With mBJ, we obtain for Mg6VZnO8 [P4/mmm, tetragonal] a largest atomic spin magnetic moment of 2.638 μ_B.
With HSE06, we obtain for the Ca2MnO4 (010) surface [Pbam, orthorhombic] (13.9 Å thick film) a largest atomic spin magnetic moment of 2.823 μ_B.
With HSE06, we obtain for TaNbN [P-3m1, trigonal] a calculated energy band gap of 0.0 eV.
Calculations on IrZnGa [P-62m, hexagonal] with PET-OMAD-S (machine-learned potential) yield a volume per atom of 14 A^3/atom.
Calculations on the FrAlPo2 (001) surface [C2/c, monoclinic] (12.3 Å thick film) with PBEsol yield an electron affinity (EA) of 3.1 eV.
Calculations on molybdenum substituting for gold (Mo(Au)) in purple plague (AuAl2) (12.5% Mo doping) with LDA yield a N(E) within ~0.4 eV of E_F of 0.345 states/eV per atom.
With r2SCAN, we obtain for the BaScSi (100) surface [P4/nmm, tetragonal] (11.9 Å thick film) a calculated energy band gap of 0.0 eV.
With N12, we obtain for a neutral H interstitial in KHBr2 [P63/mmc] (32-atom cell) (remark: doubtful) a total magnetization of the cell of 0.000 μ_B and a largest atomic spin magnetic moment of 0.000 μ_B.
Calculations on the rocksalt ScSe (110) surface [Fm-3m, cubic] (15.3 Å thick film) with PBEsol yield an electron work function of 3.2 eV.
Calculations on a neutral antimony vacancy (V(Sb)) (site 1 of 5) in In5Ga2As2Sb5 [R3m, rhombohedral] (42-atom cell, chemical potentials of the pure elements) with r2SCAN yield a defect formation enthalpy ΔH_f of 2.2 eV.
Calculations on carbon substituting for nitrogen (C(N)) in In5AlNP5 [P1, triclinic] (1 of 4 replaced) with MACE-MPA-0 (machine-learned potential) yield a substitution energy E_sub of 1.6 eV.
Calculations on Cs substituting for K in K2Pt [Fm-3m] (1 in 16) with HSE06 yield a calculated largest gap near E_F of 2.137 eV and a calculated energy of the lowest unoccupied state relative to the highest occupied state of 2.137 eV.
With WC, we obtain for the Rb2RhF6 (11-20) surface [P-3m1, trigonal] (11.8 Å thick film) an electron work function of 5.7 eV.
Calculations on Fe4GaGe3 [R3, rhombohedral] with r2SCAN yield a N(E) within ~0.4 eV of E_F of 0.561 states/eV per atom, a spin polarisation near the Fermi level of -37.43 % and a largest atomic spin magnetic moment of 2.227 μ_B.
Calculations on the (110) surface of Fe4CoGa [P4/mmm] (8.1 Å film) with HSE12s yield a calculated energy band gap of 0.0 eV.
Calculations on Rh3PtTe8 [C2/m, monoclinic] with HSE06 yield a N(E) within ~0.4 eV of E_F of 0.360 states/eV per atom.
With HSE06, we obtain for Co substituting for Ni in HfNi4Au [F-43m] (1 in 16) a N(E) within ~0.4 eV of E_F of 0.386 states/eV per atom, a spin polarisation near the Fermi level of -7.06 %, a total magnetization of the cell of 6.964 μ_B and a largest atomic spin magnetic moment of 2.033 μ_B.
With BEEF-vdW, we obtain for TaW2MoP4 [P3m1, trigonal] a N(E) within ~0.4 eV of E_F of 0.419 states/eV per atom.
Calculations on palladium substituting for platinum (Pd(Pt)) in SrPt2GaAl [I-4m2, tetragonal] (1 of 10 replaced) with PBEsol yield a N(E) within ~0.4 eV of E_F of 0.462 states/eV per atom.
With PBEsol, we obtain for the ordered Mg0.4Cd0.6Te (100) surface [I-4m2, tetragonal] (6.9 Å thick film) an ionization potential of 5.4 eV.
With PBE0@PBE, we obtain for a sheet of BiSbTe2Se an electron affinity (EA) of 4.2 eV.
With r2SCAN+D3(BJ), we obtain for Ta substituting for Ru in RuSe2 [C2/m] (1 in 12) an a-axis length of 12.62 Å, a unit-cell edge length b of 3.573 Å, a c-axis lattice parameter of 5.796 Å, a ⟨d⟩ from the doped site to its 8 NNs of 2.663 Å and a relative change in volume per atom of -0.082 %.
With HSE06, we obtain for lead substituting for titanium (Pb(Ti)) (site 1 of 2) in Ti4ZnInO2 [P-6m2, hexagonal] (1 of 16 replaced) a N(E) within ~0.4 eV of E_F of 0.428 states/eV per atom.
Calculations on a neutral tin vacancy (V(Sn)) (site 2 of 3) in ZrSn3S7Se [P3m1, trigonal] (36-atom cell, chemical potentials of the pure elements) with PET-MAD-S 1.6+D3(BJ) (machine-learned potential) yield a defect formation enthalpy ΔH_f of 6.2 eV.
With PET-MAD-S 1.6+D3(BJ) (machine-learned potential), we obtain for Mg2NbAs3 [Cmc21, orthorhombic] a ΔE_f of -0.5 eV per atom.
With r2SCAN, we obtain for a neutral gallium vacancy (V(Ga)) in In2GaN3 [C2221, orthorhombic] (24-atom supercell) an average outward displacement of the defect's nearest neighbors of 0.269 Å and a largest displacement of a host atom of 0.327 Å.
With BEEF-vdW, we obtain for a (110) film of MgCu2In (about 11 Å thick, with Ag for the outermost Cu) an electron work function of 4.4 eV.
Calculations on Mg2ZrAu2Ga2 [C2/m, monoclinic] with r2SCAN yield a reflectance at 589 nm of 42.75 %, an optical constant n at 589 nm of 3.098, an Im(ñ) at 589 nm of 2.203 and an Im(ñ) at 193 nm of 2.011.
With r2SCAN+SOC, we obtain for Rh2Ag3AuZn6 [I4mm] a calculated energy band gap of 0.0 eV.
Calculations on Li3TaO4 [I-43m] with r2SCAN yield an a-axis length of 8.404 Å.
Calculations on Zr2TiC2 [C2/m] with PET-OMat-S (machine-learned potential) yield a volume per atom of 15 A^3/atom.
With HSE06, we obtain for Se substituting for As (next to 3 Al and 1 In) in InAl2As3 [Cmc21] (5.56% Se) a calculated largest gap near E_F of 1.720 eV and a calculated energy of the lowest unoccupied state relative to the highest occupied state of 0.000 eV.